BaSbAsO6 (P312) by HSE06 -> calculated electronic band gap 4.98 eV